First-principles data

antipolar orthorhombic (Pbca) ZrO2 with Ca on 6.25% of the cation sites and compensating vacancies on 3.12% of the O sites (clamped to the polar phase's (111) plane at +2% biaxial strain, in its own lowest orientation, one quasi-random Zr30Ca2O62 cell) was studied in r²SCAN (remark: not checked against measurements), where its pseudocubic short-axis length equals 5.113 Å, its middle pseudocubic lattice parameter equals 5.173 Å and its max(a$_{pc}$, b$_{pc}$, c$_{pc}$) equals 5.304 Å. Within r²SCAN, Si-doped tetragonal Hf$_{0.75}$Zr$_{0.25}$O$_2$ (P42/nmc) with 6.25% of the cation sites substituted (stress-free, Hf$_{23}$Zr$_7$Si$_2$O$_{64}$ SQS supercell, one configuration) (remark: not checked against measurements; the tetragonal cell is distorted, and is tetragonal only on average) is found to have a pseudocubic short-axis length of 5.047 Å, a middle pseudocubic lattice parameter of 5.057 Å and a max(a$_{pc}$, b$_{pc}$, c$_{pc}$) of 5.219 Å. the antipolar Pbca phase of ZrO$_2$ with La and Mo substituted on 12.5% and 6.25% of the cation sites, respectively (stress-free, Zr$_{26}$La$_4$Mo$_2$O$_{64}$ SQS supercell, one configuration) was studied in r²SCAN (remark: not checked against measurements), where its pseudocubic short-axis length equals 5.134 Å, its middle pseudocubic lattice parameter equals 5.171 Å and its max(a$_{pc}$, b$_{pc}$, c$_{pc}$) equals 5.331 Å. orthorhombic antipolar HfO$_2$ (space group No. 61, Pbca) containing beryllium on 3.12% of its cation sites and charge-balancing oxygen vacancies on 1.56% of its O sites (Hf$_{31}$BeO$_{63}$ SQS supercell, one configuration, matched to the polar phase's (001) plane at +2% biaxial strain, own lowest-energy orientation) was studied in r²SCAN+rVV10 (remark: not checked against measurements), where its pseudocubic short-axis length equals 4.917 Å, its middle pseudocubic lattice parameter equals 5.133 Å and its max(a$_{pc}$, b$_{pc}$, c$_{pc}$) equals 5.336 Å. Lu-substituted polar orthorhombic HfO$_2$ with Lu on 6.25% of cation sites and 1.56% of the O sites vacant to compensate it (Hf$_{30}$Lu$_2$O$_{63}$ SQS supercell, one configuration, matched to the polar phase's (111) plane at -2% biaxial strain, own lowest-energy orientation) was studied in PBEsol (remark: not checked against measurements), where its pseudocubic short-axis length equals 5.003 Å, its middle pseudocubic lattice parameter equals 5.035 Å and its max(a$_{pc}$, b$_{pc}$, c$_{pc}$) equals 5.187 Å. Within r²SCAN+rVV10, non-polar orthorhombic (Pbcn) HfO2 with Sc on 3.12% of the cation sites and P on 3.12% of the cation sites (stress-free, one quasi-random Hf30ScPO64 cell) (remark: not checked against measurements) is found to have a pseudocubic short-axis length of 4.906 Å, a middle pseudocubic lattice parameter of 5.156 Å and a max(a$_{pc}$, b$_{pc}$, c$_{pc}$) of 5.695 Å. Within HSE06, Al/Mo co-substituted HfO$_2$ (monoclinic, P21/c) with cation fractions of 12.5% and 6.25%, respectively (stress-free, Hf$_{26}$Al$_4$Mo$_2$O$_{64}$ SQS supercell, one configuration) (remark: not checked against measurements) is found to have a pseudocubic short-axis length of 5.074 Å, a middle pseudocubic lattice parameter of 5.087 Å and a max(a$_{pc}$, b$_{pc}$, c$_{pc}$) of 5.314 Å. Pbcn-phase HfO$_2$ with Ca and Ta substituting 3.12% and 6.25% of the cations, respectively (stress-free, Hf$_{29}$Ta$_2$CaO$_{64}$ SQS supercell, one configuration) was studied in r²SCAN (remark: not checked against measurements), where its pseudocubic short-axis length equals 4.903 Å, its middle pseudocubic lattice parameter equals 5.225 Å and its max(a$_{pc}$, b$_{pc}$, c$_{pc}$) equals 5.748 Å. Within r²SCAN+rVV10, Pbcn-phase HfO$_2$ with Sc and V substituting 6.25% and 6.25% of the cations, respectively (stress-free, Hf$_{28}$Sc$_2$V$_2$O$_{64}$ SQS supercell, one configuration) (remark: not checked against measurements) is found to have a pseudocubic short-axis length of 4.876 Å, a middle pseudocubic lattice parameter of 5.169 Å and a max(a$_{pc}$, b$_{pc}$, c$_{pc}$) of 5.693 Å. Within r²SCAN+rVV10, antipolar orthorhombic (Pbca) HfO2 with Er on 6.25% of the cation sites and compensating vacancies on 1.56% of the O sites (clamped to the polar phase's (111) plane at +2% biaxial strain, in its own lowest orientation, one quasi-random Hf30Er2O63 cell) (remark: not checked against measurements) is found to have a pseudocubic short-axis length of 5.084 Å, a middle pseudocubic lattice parameter of 5.106 Å and a max(a$_{pc}$, b$_{pc}$, c$_{pc}$) of 5.265 Å. the orthorhombic antipolar polymorph of Hf$_{0.5}$Zr$_{0.5}$O$_2$ with Pbca symmetry (Hf$_{16}$Zr$_{16}$O$_{64}$ SQS supercell, one configuration, matched to the polar phase's (101) plane at 0% biaxial strain, own lowest-energy orientation) was studied in r²SCAN+rVV10 (remark: not checked against measurements), where its pseudocubic short-axis length equals 5.040 Å, its middle pseudocubic lattice parameter equals 5.062 Å and its max(a$_{pc}$, b$_{pc}$, c$_{pc}$) equals 5.233 Å. the antipolar Pbca phase of Hf$_{0.5}$Zr$_{0.5}$O$_2$ with Y and W substituted on 12.5% and 6.25% of the cation sites, respectively (stress-free, Hf$_{13}$Zr$_{13}$Y$_4$W$_2$O$_{64}$ SQS supercell, one configuration) was studied in r²SCAN (remark: not checked against measurements), where its pseudocubic short-axis length equals 5.060 Å, its middle pseudocubic lattice parameter equals 5.109 Å and its max(a$_{pc}$, b$_{pc}$, c$_{pc}$) equals 5.270 Å. Within LDA, tetragonal P42/nmc HfO$_2$ with Si and Ce substituting 3.12% and 3.12% of the cations, respectively (stress-free, Hf$_{30}$SiCeO$_{64}$ SQS supercell, one configuration) (remark: not checked against measurements; the tetragonal cell is distorted, and is tetragonal only on average) is found to have a pseudocubic short-axis length of 5.011 Å, a middle pseudocubic lattice parameter of 5.032 Å and a max(a$_{pc}$, b$_{pc}$, c$_{pc}$) of 5.139 Å. Within r²SCAN, the antipolar Pbca phase of ZrO$_2$ with 3.12% of anion sites occupied by N and 1.56% of O sites left vacant for charge compensation (clamping: polar-phase (001) plane at 0% biaxial strain, orientation: lowest in energy for this phase, cell: Zr$_{32}$O$_{61}$N$_2$) (remark: not checked against measurements) is found to have a pseudocubic short-axis length of 5.075 Å, a middle pseudocubic lattice parameter of 5.106 Å and a max(a$_{pc}$, b$_{pc}$, c$_{pc}$) of 5.281 Å. P42/nmc-phase ZrO$_2$ whose cation sites are 6.25% Al and whose anion sites are 3.12% H (stress-free, Zr$_{30}$Al$_2$O$_{62}$H$_2$ SQS supercell, one configuration) was studied in HSE06 (remark: not checked against measurements; the tetragonal cell is distorted, and is tetragonal only on average), where its pseudocubic short-axis length equals 5.064 Å, its middle pseudocubic lattice parameter equals 5.066 Å and its max(a$_{pc}$, b$_{pc}$, c$_{pc}$) equals 5.220 Å. the antipolar Pbca phase of ZrO$_2$ with Sr and Ta substituted on 3.12% and 6.25% of the cation sites, respectively (stress-free, Zr$_{29}$Ta$_2$SrO$_{64}$ SQS supercell, one configuration) was studied in r²SCAN (remark: not checked against measurements), where its pseudocubic short-axis length equals 5.051 Å, its middle pseudocubic lattice parameter equals 5.107 Å and its max(a$_{pc}$, b$_{pc}$, c$_{pc}$) equals 5.273 Å. P21/c HfO$_2$ with C substituting on 3.12% of anion sites, charge-balanced by O vacancies at 3.12% site concentration (supercell of Hf$_{32}$C$_2$O$_{60}$, σ$_{ij}$ = 0 for all components) was studied in r²SCAN (remark: not checked against measurements), where its pseudocubic short-axis length equals 5.137 Å, its middle pseudocubic lattice parameter equals 5.182 Å and its max(a$_{pc}$, b$_{pc}$, c$_{pc}$) equals 5.320 Å. orthorhombic antipolar HfO$_2$ (space group No. 61, Pbca) containing scandium on 6.25% of its cation sites and charge-balancing oxygen vacancies on 1.56% of its O sites (Hf$_{30}$Sc$_2$O$_{63}$ SQS supercell, one configuration, matched to the polar phase's (111) plane at -2% biaxial strain, own lowest-energy orientation) was studied in LDA (remark: not checked against measurements), where its pseudocubic short-axis length equals 4.921 Å, its middle pseudocubic lattice parameter equals 4.978 Å and its max(a$_{pc}$, b$_{pc}$, c$_{pc}$) equals 5.138 Å. tetragonal (P42/nmc) HfO2 with Pr on 18.8% of the cation sites and compensating vacancies on 4.69% of the O sites (stress-free, one quasi-random Hf26Pr6O61 cell) was studied in r²SCAN (remark: not checked against measurements; the tetragonal cell is distorted, and is tetragonal only on average; nearer to cubic than to tetragonal), where its pseudocubic short-axis length equals 5.168 Å, its middle pseudocubic lattice parameter equals 5.179 Å and its max(a$_{pc}$, b$_{pc}$, c$_{pc}$) equals 5.204 Å. antipolar orthorhombic (Pbca) ZrO2 with Tm on 18.8% of the cation sites and compensating vacancies on 4.69% of the O sites (stress-free, one quasi-random Zr26Tm6O61 cell) was studied in LDA (remark: not checked against measurements; a more distorted form of the stress-free antipolar phase is lower), where its pseudocubic short-axis length equals 5.080 Å, its middle pseudocubic lattice parameter equals 5.082 Å and its max(a$_{pc}$, b$_{pc}$, c$_{pc}$) equals 5.166 Å. antipolar orthorhombic (Pbca) HfO2 with Ti on 6.25% of the cation sites (clamped to the polar phase's (111) plane at -2% biaxial strain, in its own lowest orientation, one quasi-random Hf30Ti2O64 cell) was studied in r²SCAN (remark: not checked against measurements), where its pseudocubic short-axis length equals 4.955 Å, its middle pseudocubic lattice parameter equals 5.015 Å and its max(a$_{pc}$, b$_{pc}$, c$_{pc}$) equals 5.184 Å. monoclinic P21/c ZrO$_2$ doped with 6.25% Sn on the cation sites (Zr$_{30}$Sn$_2$O$_{64}$ SQS supercell, one configuration, matched to the polar phase's (111) plane at +2% biaxial strain, own lowest-energy orientation) was studied in LDA (remark: not checked against measurements), where its pseudocubic short-axis length equals 4.925 Å, its middle pseudocubic lattice parameter equals 5.077 Å and its max(a$_{pc}$, b$_{pc}$, c$_{pc}$) equals 5.293 Å. Within PBEsol, antipolar orthorhombic ZrO$_2$ (space group Pbca) in which lanthanum substitutes for 6.25% of the cations and hydrogen for 3.12% of the anions (stress-free, Zr$_{30}$La$_2$O$_{62}$H$_2$ SQS supercell, one configuration) (remark: not checked against measurements) is found to have a pseudocubic short-axis length of 5.054 Å, a middle pseudocubic lattice parameter of 5.108 Å and a max(a$_{pc}$, b$_{pc}$, c$_{pc}$) of 5.268 Å. Within r²SCAN, P42/nmc-phase HfO$_2$ whose cation sites are 6.25% Al and whose anion sites are 3.12% H (stress-free, Hf$_{30}$Al$_2$O$_{62}$H$_2$ SQS supercell, one configuration) (remark: not checked against measurements; the tetragonal cell has distorted in this method) is found to have a pseudocubic short-axis length of 5.042 Å, a middle pseudocubic lattice parameter of 5.057 Å and a max(a$_{pc}$, b$_{pc}$, c$_{pc}$) of 5.210 Å. Within LDA, P42/nmc tetragonal ZrO$_2$, Lu on 6.25% of cation sites, compensating O vacancies on 1.56% of O sites (Zr$_{30}$Lu$_2$O$_{63}$ SQS supercell, one configuration, matched to the polar phase's (111) plane at -2% biaxial strain, own lowest-energy orientation) (remark: not checked against measurements) is found to have a pseudocubic short-axis length of 5.015 Å. Within r²SCAN+rVV10, tetragonal (P42/nmc) Hf0.5Zr0.5O2 with Y on 12.5% of the cation sites and Mo on 6.25% of the cation sites (stress-free, one quasi-random Hf13Zr13Y4Mo2O64 cell) (remark: not checked against measurements; the tetragonal cell is distorted, and is tetragonal only on average) is found to have a pseudocubic short-axis length of 5.097 Å, a middle pseudocubic lattice parameter of 5.116 Å and a max(a$_{pc}$, b$_{pc}$, c$_{pc}$) of 5.210 Å.